Simulation summary

r2SCAN meta-GGA gives Hf6N2Te (C2221) a mean surface energy of the equilibrium morphology of 0.81 J m⁻², a fraction of the Wulff shape covered by the predominant {hkl} family of 71 %, a flatness of the Wulff construction of 4.47, an elongation of the Wulff shape of 1.02, an equilibrium morphology sphericity of 0.64 and a formation energy of a 5 nm nanoparticle of -0.865 eV atom⁻¹.
HSE06 hybrid DFT predicts that SrPdSe (F-43m) has a calculated lowest direct bandgap of 0.61 eV and a calculated Eg^SOC of 0.56 eV.
r2SCAN meta-GGA predicts that Cs2B3C15 (P63/mmc) has a net spin moment of 0.00 μB/atom.
r2SCAN meta-GGA predicts that MgRuSb (F-43m) has an enthalpy of formation of -0.16 eV atom⁻¹.
HSE06 hybrid DFT gives K3MoO5 (P4/nmm) a calculated Eg of 3.55 eV.
r2SCAN+rVV10 gives CrSi2N4 (P63/mmc) a crystal density of 4.03 g cm⁻³ and an atomization energy per atom of 5.68 eV atom⁻¹.
r2SCAN+U+rVV10 predicts that WO(CO4) (P4/n) (no spin) has a crystal density of 6.67 g cm⁻³.
r2SCAN meta-GGA gives Ti6O2N (2-1-11) (P-31m) a vacuum work function of 3.70 eV.
r2SCAN meta-GGA gives the (201) surface of Ga4RhN5 (P-4m2) a surface energy γ of 1.76 J m⁻².
r2SCAN meta-GGA gives the (102) surface of SrZnO2 (I-42d) (remark: perhaps lowered by a distortion) a surface energy γ of 0.87 J m⁻².
r2SCAN+rVV10 gives Rb6CuZnNb3Te12 (P-1) an enthalpy of formation of -0.79 eV atom⁻¹.
r2SCAN+rVV10 gives Ca3Bi4Cr2O19 (R-3) an enthalpy of formation of -1.76 eV atom⁻¹.